Simulation summary

Task: estimate the LDA result for the 8-formula-unit SrTiO3 perovskite supercell with 6 Y substituted for Sr and 6 Al for Ti (single SQS realization in space group Pm, no external stress, a ≤ b ≤ c in the pseudocubic frame) (remark: not checked against measurements).
Answer: lattice constant a 3.696 Å, lattice constant b 3.715 Å, lattice constant c 3.733 Å, volume per formula unit 51.25 Å³, mean bond angle at the anions that join octahedra 154.7 degrees and largest deviation of a cell angle from 90° 1.1 degrees

Q: What does DD-PBE0 on HSE06 geometries give for v_Al in corundum (aluminum oxide) (charge -1, spin 1, about C1 symmetry, nucleus: Al with 6 O at 1.82 to 1.97 Å, 1.93 Å from the atom with the most spin) (remark: the isotropic part lacks core polarization)?
A: The isotropic ²⁷Al hyperfine coupling a is -11.7 MHz and the axial ²⁷Al hyperfine coupling b (A∥ = a + 2b) is 0.69 MHz.

Task: estimate the LAK on r2SCAN geometries result for a Ga atom (bonded to 4 O; 3.27 Å from the defect) at interstitial H (charge +1; as a hydroxyl; nearest metals Ga at 2.3 Å, Zn at 2.6 Å, Zn at 2.8 Å, Ga at 3.3 Å and In at 3.5 Å) in low-density a-InGaZnO4 (ρ = 5.24 g/cm³) (remark: such values missed their lab check; a learned potential made the glass).
Answer: quadrupole coupling C_Q of ⁷¹Ga 14.3 MHz

Task: estimate the RPBE ΔSCF on r2SCAN+rVV10 geometries result for an I atom (bonded to Hf, and to 3 Mo of the surface; one of 3 alike) of intact adsorbed HfI4 on bare Mo(110) surface (adsorbed at a surface density of 0.89 × 10¹⁴ per cm²) (remark: its lab check passed, but had no case like this; partly dissociated, with a bond stretched by over 18%).
Answer: core-level I 3d5/2 binding energy (from the Fermi level, calibrated to one measured line) 620.56 eV